Relaxed structures from a DFT study of these cases:
- Ni in place of one Ti atom 0.4 Å below the Si/Ti-terminated TiSi(210) surface; axes b < c < a
- Ni in place of one Ti atom 0.8 Å below the Si/Ti-terminated TiSi(210) surface; axes b < c < a
- Ni in place of one Ti atom 3.1 Å below the Si/Ti-terminated TiSi(210) surface; axes b < c < a
- Ni in place of one Ti atom 5.1 Å below the Si/Ti-terminated TiSi(210) surface; axes b < c < a

They can include metastable forms, forms that only their symmetry keeps from distorting, and reference structures, such as a clean host or a free molecule. Many lattices were held, and may come from another functional. Learned potentials proposed many of the starting structures, and made any amorphous part.

A slab (1 Ni, 40 Si and 39 Ti atoms), relaxed in rev-vdW-DF2 with the first 24 atoms held:
80
Lattice="10.9641 0 0 -4.5495 8.8918 0 0 0 24" pbc="T T F"
Si 2.249 3.132 5.5
Si 7.063 4.437 5.5
Si -0.026 7.578 5.5
Si 4.788 8.883 5.5
Ti 0.701 1.08 5.642
Ti 4.493 4.382 5.642
Ti -1.574 5.526 5.642
Ti 2.218 8.828 5.642
Ti 3.853 1.25 6.136
Ti 8.75 2.393 6.136
Ti 1.578 5.696 6.136
Ti 6.475 6.839 6.136
Si 6.18 2.338 6.278
Si 0.03 3.644 6.278
Si 3.905 6.785 6.278
Si -2.245 8.089 6.278
Si -0.157 1.901 7.926
Si 4.657 3.206 7.926
Si -2.432 6.347 7.926
Si 2.382 7.652 7.926
Ti 2.087 3.151 8.068
Ti 6.984 4.295 8.068
Ti -0.188 7.597 8.068
Ti 4.709 8.741 8.068
Ti 1.444 0.029 8.57
Ti 6.354 1.153 8.573
Ti -0.829 4.478 8.581
Ti 4.076 5.598 8.577
Si 3.777 1.108 8.698
Si 8.593 2.41 8.7
Si 1.497 5.559 8.703
Si 6.316 6.852 8.699
Si 2.262 1.978 10.343
Si 8.412 0.679 10.367
Si 6.137 5.125 10.371
Si -0.009 6.429 10.376
Ti -0.311 1.926 10.491
Ti 4.585 3.07 10.493
Ti -2.586 6.367 10.497
Ti 2.315 7.515 10.494
Ti 7.76 3.247 10.982
Ti 1.689 4.381 10.981
Ti 5.474 7.688 10.974
Ti -0.593 8.841 10.986
Si 6.204 1.202 11.139
Si -0.877 4.33 11.15
Si -3.161 8.772 11.134
Si 3.925 5.644 11.15
Si -0.136 0.767 12.746
Si 3.757 3.884 12.765
Si -2.406 5.22 12.767
Si 1.476 8.341 12.76
Ti 2.182 1.842 12.903
Ti 8.248 0.72 12.961
Ti 5.976 5.163 12.973
Ti -0.082 6.291 12.985
Ti 5.353 2.027 13.421
Ti -0.716 3.152 13.441
Ti -2.993 7.621 13.435
Ti 3.056 6.45 13.456
Si 5.366 7.603 13.541
Si 7.651 3.159 13.558
Si 1.545 4.341 13.556
Si -0.711 8.826 13.568
Ti -0.182 0.634 15.247
Ti 3.634 3.921 15.271
Ti -2.429 5.127 15.278
Ti 1.39 8.37 15.271
Ni 2.857 0.765 15.428
Si 1.387 2.679 15.427
Si 6.214 3.904 15.467
Si -0.914 7.212 15.454
Si 3.949 8.372 15.453
Ti 7.878 1.899 15.703
Ti 0.703 5.277 15.707
Ti 5.661 6.366 15.687
Si 5.116 1.809 16.038
Si -0.87 3.164 16.101
Si 3.016 6.292 16.122
Si -3.146 7.67 16.095

A slab (1 Ni, 40 Si and 39 Ti atoms), relaxed in rev-vdW-DF2 with the first 24 atoms held:
80
Lattice="10.9641 0 0 -4.5495 8.8918 0 0 0 24" pbc="T T F"
Si 2.249 3.132 5.5
Si 7.063 4.437 5.5
Si -0.026 7.578 5.5
Si 4.788 8.883 5.5
Ti 0.701 1.08 5.642
Ti 4.493 4.382 5.642
Ti -1.574 5.526 5.642
Ti 2.218 8.828 5.642
Ti 3.853 1.25 6.136
Ti 8.75 2.393 6.136
Ti 1.578 5.696 6.136
Ti 6.475 6.839 6.136
Si 6.18 2.338 6.278
Si 0.03 3.644 6.278
Si 3.905 6.785 6.278
Si -2.245 8.089 6.278
Si -0.157 1.901 7.926
Si 4.657 3.206 7.926
Si -2.432 6.347 7.926
Si 2.382 7.652 7.926
Ti 2.087 3.151 8.068
Ti 6.984 4.295 8.068
Ti -0.188 7.597 8.068
Ti 4.709 8.741 8.068
Ti 1.441 0.028 8.577
Ti 6.35 1.153 8.572
Ti -0.832 4.476 8.578
Ti 4.077 5.597 8.57
Si 3.769 1.112 8.694
Si 8.593 2.408 8.699
Si 1.496 5.557 8.697
Si 6.316 6.852 8.699
Si 8.411 0.679 10.367
Si 2.265 1.976 10.366
Si 6.139 5.122 10.364
Si -0.009 6.423 10.37
Ti -0.309 1.926 10.496
Ti 4.585 3.069 10.491
Ti -2.583 6.367 10.494
Ti 2.318 7.506 10.496
Ti 7.753 3.245 10.976
Ti 1.684 4.385 10.974
Ti 5.473 7.687 10.978
Ti -0.598 8.833 10.97
Si 6.197 1.202 11.136
Si -0.885 4.326 11.147
Si 3.928 5.631 11.145
Si -3.164 8.767 11.142
Si 1.462 8.333 12.736
Si -0.139 0.775 12.759
Si 3.761 3.889 12.771
Si -2.416 5.222 12.77
Ti 2.204 1.817 12.949
Ti 5.97 5.175 12.949
Ti 8.23 0.719 12.965
Ti -0.079 6.268 12.963
Ti 5.338 1.985 13.443
Ti -0.717 3.173 13.449
Ti 3.063 6.478 13.419
Ti -3.019 7.609 13.449
Si 7.629 3.162 13.546
Si 1.552 4.372 13.536
Si 5.361 7.604 13.542
Si -0.738 8.786 13.544
Ni 3.573 3.991 15.054
Ti 1.342 8.326 15.236
Ti -0.193 0.64 15.265
Ti -2.47 5.067 15.284
Si 1.356 2.782 15.394
Si 6.111 3.895 15.36
Si 3.92 8.374 15.441
Si -0.962 7.169 15.457
Ti 2.96 0.84 15.679
Ti 7.854 1.925 15.702
Ti 0.698 5.301 15.69
Ti 5.628 6.38 15.693
Si 5.289 1.796 16.11
Si -0.902 3.187 16.104
Si 3.056 6.22 16.073
Si -3.189 7.659 16.137

A slab (1 Ni, 40 Si and 39 Ti atoms), relaxed in rev-vdW-DF2 with the first 24 atoms held:
80
Lattice="10.9641 0 0 -4.5495 8.8918 0 0 0 24" pbc="T T F"
Si 2.249 3.132 5.5
Si 7.063 4.437 5.5
Si -0.026 7.578 5.5
Si 4.788 8.883 5.5
Ti 0.701 1.08 5.642
Ti 4.493 4.382 5.642
Ti -1.574 5.526 5.642
Ti 2.218 8.828 5.642
Ti 3.853 1.25 6.136
Ti 8.75 2.393 6.136
Ti 1.578 5.696 6.136
Ti 6.475 6.839 6.136
Si 6.18 2.338 6.278
Si 0.03 3.644 6.278
Si 3.905 6.785 6.278
Si -2.245 8.089 6.278
Si -0.157 1.901 7.926
Si 4.657 3.206 7.926
Si -2.432 6.347 7.926
Si 2.382 7.652 7.926
Ti 2.087 3.151 8.068
Ti 6.984 4.295 8.068
Ti -0.188 7.597 8.068
Ti 4.709 8.741 8.068
Ti 1.443 0.033 8.581
Ti 6.352 1.145 8.567
Ti -0.835 4.472 8.581
Ti 4.078 5.597 8.578
Si 3.77 1.111 8.691
Si 8.596 2.388 8.699
Si 1.495 5.56 8.696
Si 6.318 6.858 8.7
Si 2.28 1.975 10.372
Si 6.133 5.129 10.367
Si -0.007 6.426 10.37
Si 8.44 0.717 10.46
Ti -0.28 1.941 10.466
Ti 4.586 3.067 10.481
Ti -2.585 6.373 10.502
Ti 2.314 7.513 10.478
Ti 7.757 3.266 10.96
Ti 1.694 4.39 10.974
Ti 5.486 7.687 10.977
Ti -0.564 8.837 10.966
Si 6.21 1.227 11.133
Si -0.876 4.325 11.148
Si 3.921 5.653 11.15
Si -3.158 8.791 11.155
Si -0.26 0.781 12.723
Si 3.764 3.866 12.751
Si -2.408 5.22 12.772
Si 1.59 8.385 12.779
Ti 2.188 1.797 12.966
Ti 5.986 5.157 12.969
Ti -0.05 6.268 12.959
Ni 8.272 0.602 13.416
Ti -3.026 7.626 13.448
Ti 5.372 2.002 13.455
Si 7.679 3.101 13.533
Ti -0.711 3.175 13.461
Si 1.564 4.337 13.549
Ti 3.076 6.428 13.463
Si 5.345 7.611 13.549
Si -0.689 8.781 13.531
Ti -0.167 0.638 15.273
Ti 3.64 3.914 15.263
Ti -2.442 5.07 15.269
Ti 1.365 8.363 15.278
Si 6.226 3.915 15.446
Si -0.925 7.173 15.426
Si 1.35 2.728 15.454
Si 3.957 8.364 15.584
Ti 2.988 0.827 15.674
Ti 7.897 1.915 15.722
Ti 0.701 5.273 15.695
Ti 5.637 6.365 15.66
Si 5.283 1.836 16.12
Si -0.897 3.181 16.122
Si 3.005 6.271 16.125
Si -3.163 7.639 16.108

A slab (1 Ni, 40 Si and 39 Ti atoms), relaxed in rev-vdW-DF2 with the first 24 atoms held:
80
Lattice="10.9641 0 0 -4.5495 8.8918 0 0 0 24" pbc="T T F"
Si 2.249 3.132 5.5
Si 7.063 4.437 5.5
Si -0.026 7.578 5.5
Si 4.788 8.883 5.5
Ti 0.701 1.08 5.642
Ti 4.493 4.382 5.642
Ti -1.574 5.526 5.642
Ti 2.218 8.828 5.642
Ti 3.853 1.25 6.136
Ti 8.75 2.393 6.136
Ti 1.578 5.696 6.136
Ti 6.475 6.839 6.136
Si 6.18 2.338 6.278
Si 0.03 3.644 6.278
Si 3.905 6.785 6.278
Si -2.245 8.089 6.278
Si -0.157 1.901 7.926
Si 4.657 3.206 7.926
Si -2.432 6.347 7.926
Si 2.382 7.652 7.926
Ti 2.087 3.151 8.068
Ti 6.984 4.295 8.068
Ti -0.188 7.597 8.068
Ti 4.709 8.741 8.068
Ti 1.466 0.047 8.551
Ti 6.363 1.149 8.573
Ti -0.84 4.471 8.576
Ti 4.067 5.591 8.568
Si 3.786 1.118 8.699
Si 8.591 2.391 8.709
Si 1.489 5.556 8.691
Si 6.331 6.893 8.765
Si 8.454 0.622 10.382
Si 2.272 1.959 10.365
Si 6.149 5.123 10.369
Si -0.015 6.419 10.363
Ti -0.304 1.933 10.481
Ti 4.595 3.082 10.487
Ti -2.578 6.357 10.488
Ti 2.297 7.504 10.483
Ti 7.753 3.227 10.966
Ti 1.694 4.38 10.965
Ni 5.461 7.711 10.979
Ti -0.594 8.83 10.966
Si 6.21 1.189 11.129
Si -0.881 4.32 11.141
Si -3.232 8.75 11.099
Si 3.968 5.702 11.163
Si -0.159 0.782 12.734
Si 3.731 3.878 12.74
Si 1.474 8.31 12.748
Si -2.417 5.207 12.752
Ti 8.22 0.713 12.961
Ti 2.18 1.786 12.96
Ti 5.957 5.128 12.958
Ti -0.085 6.252 12.956
Ti 5.332 1.994 13.419
Ti -0.741 3.147 13.431
Ti -3.01 7.582 13.426
Si 5.317 7.591 13.441
Si 7.631 3.144 13.536
Si 1.536 4.322 13.535
Ti 3.036 6.423 13.454
Si -0.732 8.776 13.527
Ti -0.199 0.612 15.227
Ti 3.609 3.901 15.254
Ti -2.471 5.07 15.257
Ti 1.332 8.347 15.257
Si 1.32 2.713 15.439
Si 6.194 3.904 15.437
Si -0.95 7.157 15.437
Si 3.921 8.343 15.408
Ti 5.611 6.344 15.612
Ti 2.954 0.811 15.669
Ti 7.887 1.882 15.667
Ti 0.685 5.254 15.69
Si 5.255 1.819 16.092
Si -0.921 3.168 16.096
Si 2.986 6.264 16.106
Si -3.199 7.618 16.077
